First-principles data

According to DFT (r2SCAN), CsCa(CO₃)F in P-62m has a magnetic moment of 0.00 μB per atom.